Er3O2F5 (space group Pnma); r2SCAN+rVV10; density ρ: 8.52 g/cm3; E_hull (compound itself excluded from the hull): -14 meV atom⁻¹
CsBi2CuS4 (space group Cmc21); r2SCAN+rVV10; density ρ: 5.96 g/cm3; E_hull (compound itself excluded from the hull): 3 meV atom⁻¹; cohesive energy of the solid: 3.46 eV atom⁻¹
ZnAl2Te4 (space group I-4); r2SCAN+rVV10; density ρ: 4.89 g/cm3; E_hull (compound itself excluded from the hull): -23 meV atom⁻¹; cohesive energy of the solid: 3.28 eV atom⁻¹ [experiment: density = 4.95 g/cm³ (defect chalcopyrite, structure uncertain)]
alpha-Zn2V2O7; r2SCAN+rVV10; density ρ: 4.05 g/cm3; E_hull (compound itself excluded from the hull): 2 meV atom⁻¹; cohesive energy of the solid: 5.26 eV atom⁻¹
W32Mo32Ni (space group Cm), spin polarisation off; r2SCAN; density ρ: 14.57 g/cm3; cohesive energy of the solid: 6.67 eV atom⁻¹; DOS at EF: 0.446 per eV per atom
FeVMoO7 (space group P-1); r2SCAN+U; density ρ: 3.63 g/cm3; E_hull (compound itself excluded from the hull): 7 meV atom⁻¹
TiAg20Au15 (space group Pmm2); PBEsol; density ρ: 14.21 g/cm3; E_hull (compound itself excluded from the hull): 41 meV atom⁻¹; DOS at EF: 0.39 per eV per atom
Mg2ZnSe2S (space group Cmc21); r2SCAN; density ρ: 3.53 g/cm3; E_hull (compound itself excluded from the hull): 30 meV atom⁻¹; cohesive energy of the solid: 3.45 eV atom⁻¹
Nb3Cr3N (space group Fd-3m); r2SCAN+rVV10; density ρ: 7.98 g/cm3; E_hull (compound itself excluded from the hull): 100 meV atom⁻¹; cohesive energy of the solid: 5.57 eV atom⁻¹; DOS at EF: 0.69 per eV per atom
AlB2-type ZrB2 (space group P6/mmm); PBEsol; density ρ: 6.20 g/cm3; E_hull (compound itself excluded from the hull): -287 meV atom⁻¹; DOS at EF: 0.09 per eV per atom [experiment: density = 6.09 g/cm³ (AlB2 type, X-ray density)]
stannite Cu2ZnSnS4; r2SCAN; density ρ: 4.60 g/cm3; E_hull (compound itself excluded from the hull): 5 meV atom⁻¹; cohesive energy of the solid: 3.61 eV atom⁻¹ [experiment: density = 4.567 g/cm³ (kesterite, powder, X-ray density, X-ray diffraction)]
LaNiCuSn2 (space group P4/nmm); r2SCAN; density ρ: 7.96 g/cm3; E_hull (compound itself excluded from the hull): -7 meV atom⁻¹; cohesive energy of the solid: 4.34 eV atom⁻¹; DOS at EF: 0.42 per eV per atom
BaY15Pt16P16 (space group Fmm2); r2SCAN; density ρ: 9.10 g/cm3; E_hull (compound itself excluded from the hull): 24 meV atom⁻¹; cohesive energy of the solid: 5.83 eV atom⁻¹; DOS at EF: 0.41 per eV per atom
PdAu6 (space group R-3m); r2SCAN; density ρ: 17.74 g/cm3; E_hull (compound itself excluded from the hull): 25 meV atom⁻¹; cohesive energy of the solid: 3.55 eV atom⁻¹; DOS at EF: 0.28 per eV per atom
Sc2SbTe (space group P63/mmc); r2SCAN+rVV10; density ρ: 5.58 g/cm3; E_hull (compound itself excluded from the hull): -15 meV atom⁻¹; cohesive energy of the solid: 4.72 eV atom⁻¹; DOS at EF: 0.61 per eV per atom
Na3ErV2O8 (space group P21/c); r2SCAN; density ρ: 4.10 g/cm3; E_hull (compound itself excluded from the hull): -9 meV atom⁻¹
PtIn12V3O28 (space group P1); r2SCAN; density ρ: 6.88 g/cm3; E_hull (compound itself excluded from the hull): 86 meV atom⁻¹; cohesive energy of the solid: 4.76 eV atom⁻¹
ordered W0.4Mo0.6 (space group I4/mmm); r2SCAN; density ρ: 13.83 g/cm3; E_hull (compound itself excluded from the hull): 4 meV atom⁻¹; cohesive energy of the solid: 6.57 eV atom⁻¹; DOS at EF: 0.50 per eV per atom
ScRhGe (space group P-62m); r2SCAN; density ρ: 7.44 g/cm3; E_hull (compound itself excluded from the hull): -64 meV atom⁻¹; cohesive energy of the solid: 5.50 eV atom⁻¹; DOS at EF: 0.34 per eV per atom
ordered Ga0.75Al0.25N (space group Pm); r2SCAN; density ρ: 5.45 g/cm3; E_hull (compound itself excluded from the hull): 4 meV atom⁻¹; cohesive energy of the solid: 4.80 eV atom⁻¹
Ba2HfO4 (space group I4/mmm); r2SCAN+rVV10; density ρ: 7.42 g/cm3; E_hull (compound itself excluded from the hull): -9 meV atom⁻¹; cohesive energy of the solid: 6.71 eV atom⁻¹
ScTiO (space group P4/nmm); r2SCAN; density ρ: 4.51 g/cm3; E_hull (compound itself excluded from the hull): 29 meV atom⁻¹; cohesive energy of the solid: 5.97 eV atom⁻¹; DOS at EF: 0.61 per eV per atom
LaIr2In7 (space group I4/mmm); r2SCAN; density ρ: 9.37 g/cm3; E_hull (compound itself excluded from the hull): 30 meV atom⁻¹; cohesive energy of the solid: 3.92 eV atom⁻¹; DOS at EF: 0.52 per eV per atom
Ga2Sb2Te5 (space group C2/m); rev-vdW-DF2; density ρ: 6.33 g/cm3; E_hull (compound itself excluded from the hull): 76 meV atom⁻¹; DOS at EF: 0.38 per eV per atom
Ca2Cl3F (space group C2/m); r2SCAN+rVV10; density ρ: 2.49 g/cm3; E_hull (compound itself excluded from the hull): 74 meV atom⁻¹; cohesive energy of the solid: 4.66 eV atom⁻¹
SmPt4Al6 (space group P-6m2); MS2; density ρ: 9.96 g/cm3; DOS at EF: 0.38 per eV per atom
Cr3Rh7 (space group C2/m); r2SCAN; density ρ: 10.71 g/cm3; E_hull (compound itself excluded from the hull): 66 meV atom⁻¹; cohesive energy of the solid: 4.94 eV atom⁻¹; DOS at EF: 1.06 per eV per atom
Mg2ZnTe3 (space group Cc); r2SCAN; density ρ: 4.30 g/cm3; E_hull (compound itself excluded from the hull): 13 meV atom⁻¹; cohesive energy of the solid: 2.83 eV atom⁻¹
Cs2GaF5 (space group Pnma); r2SCAN+rVV10; density ρ: 5.04 g/cm3; E_hull (compound itself excluded from the hull): -5 meV atom⁻¹; cohesive energy of the solid: 4.24 eV atom⁻¹
WFeB (space group Pnma); r2SCAN; density ρ: 13.25 g/cm3; E_hull (compound itself excluded from the hull): 14 meV atom⁻¹; cohesive energy of the solid: 6.58 eV atom⁻¹; DOS at EF: 0.57 per eV per atom
AgTa2Te4 (space group Pm); r2SCAN+rVV10; density ρ: 9.06 g/cm3; E_hull (compound itself excluded from the hull): 24 meV atom⁻¹; cohesive energy of the solid: 4.61 eV atom⁻¹; DOS at EF: 0.39 per eV per atom
Bi16FeGe16Te47 (space group P1); r2SCAN+rVV10; density ρ: 6.52 g/cm3; E_hull (compound itself excluded from the hull): 38 meV atom⁻¹; cohesive energy of the solid: 3.00 eV atom⁻¹